DFT results

At the r²SCAN+rVV10 level, SiMe3Cl adsorbed on GaAs(100)-(2×2), ending in As dimers with one H each (coverage 0.78 per nm², intact) shows an adsorbate charge state from Bader charge analysis (net charge, electron gain negative) of -0.02 e and a vacuum energy level shift on adsorption of -0.52 eV. According to DFT (r2SCAN), a Ga atom (bonded to 4 O; 3.90 Å from the defect) at interstitial H (charge -1; as a hydroxyl; nearest metals In at 2.5 Å, Zn at 2.7 Å, Zn at 2.7 Å, In at 3.6 Å and Ga at 3.6 Å) in amorphous InGaZnO4 of low density (4.75 g/cm³) (remark: such values missed their lab check; a learned potential made the glass; metals trap two of the electrons, and in HSE06 such forms are almost never as stable as charge +1; the sign means little, as η is near 1) has a quadrupole interaction constant C_Q of the ⁷¹Ga nucleus of -20.6 MHz and a quadrupole asymmetry parameter η of 0.91.